cubic aluminum arsenide, Ge-on-As substitution, q = +1, S = 2/2, without phonon–carrier scattering, n_def = 1×10²⁰ cm⁻³ | PBEsol (partly with r2SCAN force constants) + T-matrix and Boltzmann transport (remark: the same calculation in r2SCAN missed its lab check on dopants that give free carriers; the defect's scattering is probably a little low; leaves out scattering by the defect's spin or reorientation; rough, as its electronic state depends on the k-points; sensitive to a small gap between the defect's levels) | lattice thermal conductivity at 300 K (free paths limited by boundaries to 20 nm) 5.99 W/(m K) | lattice thermal conductivity at 300 K (free paths limited by boundaries to 100 nm) 12.0 W/(m K) | lattice thermal conductivity at 300 K (free paths limited by boundaries to 1000 nm) 21.9 W/(m K)
diamond-cubic Ge [Fd-3m], Nb on Ge's site, charge +1, Nb relaxed off the site, like an interstitial beside a vacancy, no free-carrier scattering | r2SCAN + T-matrix and Boltzmann transport (remark: this method missed its lab check on dopants that give free carriers; rough, as its electronic state depends on the k-points) | lattice thermal conductivity at 300 K (1e17 defects/cm³) 60.3 W/(m K) | lattice thermal conductivity at 300 K (1e18 defects/cm³) 59.1 W/(m K) | lattice thermal conductivity at 300 K (1e19 defects/cm³) 51.0 W/(m K) | lattice thermal conductivity at 300 K (1e20 defects/cm³) 29.2 W/(m K)